DFT results

TiV$_3$ (Fm$\bar{3}$m, no. 225)
functional: r2SCAN, from the Fermi surface
⟨ω$_p$⟩: 4.69 eV

Y2AlSi2 (Immm)
functional: r2SCAN, from the Fermi surface
⟨ω$_p$⟩: 4.01 eV

Ti$_3$GaC$_2$ MAX phase
functional: r2SCAN, from the Fermi surface
⟨ω$_p$⟩: 3.60 eV

Y$_4$GeN$_3$ (P6$_3$/mmc, no. 194)
functional: r2SCAN, from the Fermi surface
⟨ω$_p$⟩: 3.18 eV

Zr$_3$Au$_2$Al (Fd$\bar{3}$m, no. 227)
functional: r2SCAN, from the Fermi surface
⟨ω$_p$⟩: 1.84 eV

Pt2Si (I4/mmm)
functional: r2SCAN, from the Fermi surface
⟨ω$_p$⟩: 7.33 eV

ScHfSn (P4/nmm, no. 129)
functional: r2SCAN, from the Fermi surface
⟨ω$_p$⟩: 2.82 eV

NiBe$_2$ (Fddd, no. 70)
functional: r2SCAN, from the Fermi surface
⟨ω$_p$⟩: 5.10 eV

YCoSi$_2$ (Cmcm, no. 63)
functional: r2SCAN, from the Fermi surface
⟨ω$_p$⟩: 4.65 eV

Zr$_4$RuPd (P4/mcc, no. 124)
functional: r2SCAN, from the Fermi surface
⟨ω$_p$⟩: 2.43 eV

Mg$_2$RuSn (F$\bar{4}$3m, no. 216)
functional: r2SCAN, from the Fermi surface
⟨ω$_p$⟩: 5.45 eV

theta-dinickel silicide
functional: r2SCAN, from the Fermi surface
⟨ω$_p$⟩: 5.48 eV
measured: Ni2Si (Pnma): plasma energy = 2.4 eV (optical)